Computed values

[DFT-PBEsol] GaBAsSb in P3m1: electronic density of states near the Fermi level (within about 0.4 eV) = 0.109 states/eV per atom
[DFT-PBE] O2 W1 in P21/c, monoclinic, cell parameters taken from TiO2: electronic density of states near the Fermi level (within about 0.4 eV) = 0.884 states/eV per atom
[DFT-PBEsol] Mo1 O7 Sr3 Ti1 in I4mm, tetragonal, +1% (100) biaxial strain: electronic density of states near the Fermi level (within about 0.4 eV) = 0.229 states/eV per atom
[DFT-PBE] LiScCr2O4 in Pmmm: electronic density of states near the Fermi level (within about 0.4 eV) = 0.420 states/eV per atom, maximum local spin moment = 2.462 μ_B
[DFT-PBE] B6 Co1 Fe3 Ni2 in Amm2, orthorhombic: electronic density of states near the Fermi level (within about 0.4 eV) = 0.490 states/eV per atom, spin polarization near the Fermi level = -7.87 %, maximum local spin moment = 1.041 μ_B
[DFT-PBE] TiNiSi4 in P2/c, at 10 GPa: electronic density of states near the Fermi level (within about 0.4 eV) = 0.342 states/eV per atom
[rSCAN] Hf1 S8 W1 Zr2 in C2/m, monoclinic: electronic density of states near the Fermi level (within about 0.4 eV) = 0.373 states/eV per atom
[DFT (r2SCAN)] Co1 Ru1 in P3m1, trigonal: electronic density of states near the Fermi level (within about 0.4 eV) = 0.995 states/eV per atom, spin polarization near the Fermi level = -9.80 %, maximum local spin moment = 1.921 μ_B